| Formula | Method | max. Al-Cl bond length (adsorbate) [Å] |
|---|---|---|
| Al(CH3)Cl2* on Al/Sc-terminated Al3Sc(111) | rev-vdW-DF2 | 2.42 |